Formula; System; Theory; Remark; Total arsenic spin population [electrons]; Total gallium spin population [electrons]; Total hydrogen spin population [electrons]; Total oxygen spin population [electrons]
cubic gallium arsenide; O–H complex (O_As–H_i), +1 charge state, S = 1/2, symmetry close to Cs; PBEsol on HSE06 geometries; this charge is never the stable one; 0.29; 0.46; 0.20; 0.05